Simulation summary

crystal	symmetry	case	functional	remark	defect formation energy [eV]
Y$_5$SiSe$_5$	P$\bar{1}$, triclinic	neutral Y vacancy (site 3 of 3), 33-atom cell, chemical potentials of the pure elements	DFT (LDA)	doubtful: it includes the strain energy of another functional's geometry	4.70
CaFe$_2$Ni$_3$	P6/mmm, hexagonal	neutral Ni vacancy, 36-atom cell, chemical potentials of the pure elements	r²SCAN+rVV10	-	2.02
trimanganese silicide	Pmmn, orthorhombic	neutral Mn vacancy (site 1 of 2), 32-atom simulation cell, Mn-rich chemical potentials	DFT-PBEsol	doubtful	2.07
VPd$_3$Au$_{12}$	P4/mmm, tetragonal	neutral vanadium self-interstitial, 32-atom cell, chemical potentials of the pure elements	DFT-r2SCAN	doubtful: the pseudopotential, basis or grid may have caused an error	2.69
RbAgSiF$_6$	P312, trigonal	neutral Si self-interstitial, 27-atom cell, chemical potentials of the pure elements	DFT-HSE06	doubtful: it includes the strain energy of another functional's geometry	4.13
TaW$_4$Mo	P$\bar{3}$m1, trigonal	neutral W vacancy (next to 3 Ta and 5 W), 36-atom cell, chemical potentials of the pure elements	r²SCAN+D3(BJ)+SOC	doubtful: it includes the strain energy of another functional's geometry	4.02
La$_5$Ga$_2$Sn	I4/mcm, tetragonal	neutral La vacancy (14-fold site), 32-atom cell, chemical potentials of the pure elements	DFT-r2SCAN	-	1.57
Mo$_2$NiAl$_9$	P1, triclinic	neutral Al vacancy (site 5 of 5), 36-atom cell, chemical potentials of the pure elements	optB88-vdW	doubtful: it includes the strain energy of another functional's geometry	1.74
ZrTi$_4$NbN$_6$	P2/m, monoclinic	neutral N vacancy (site 2 of 4), 24-atom cell, chemical potentials of the pure elements	vdW-DF-cx	doubtful: it includes the strain energy of another functional's geometry	3.13
nickel	R$\bar{3}$m, rhombohedral	neutral vacancy (site 1 of 2), 27-atom cell, chemical potentials of the pure elements	HISS	doubtful: it includes the strain energy of another functional's geometry	-0.56
ordered HfGa$_{0.5}$Al$_{1.5}$	R$\bar{3}$m, rhombohedral	neutral Al on the Hf site, 24-atom cell, chemical potentials of the pure elements	PET-OMat-S (machine-learned potential)	-	1.77
Mg$_3$LaAl$_8$	P3, trigonal	neutral Mg on the Al site (site 2 of 4), 36-atom cell, chemical potentials of the pure elements	DFT-HSE06	doubtful: it includes the strain energy of another functional's geometry	0.46
BaPbTi2O6	Amm2	neutral O vacancy (site 2 of 4), 30-atom cell, from the pure elements	DFT-PBEsol	-	4.98
CdHg$_2$S$_2$Se	C2, monoclinic	neutral S vacancy, 24-atom cell, chemical potentials of the pure elements	r²SCAN+D3(BJ)	-	1.71
La2RhBi4	P-4m2	neutral Bi vacancy (site 1 of 3), 28-atom cell, from the pure elements	PET-OMAD-S (machine-learned potential)	-	0.73
ordered AuIn$_{0.5}$Al$_{1.5}$	P$\bar{4}$m2, tetragonal	neutral Au self-interstitial, 24-atom cell, chemical potentials of the pure elements	DFT-r2SCAN	-	0.98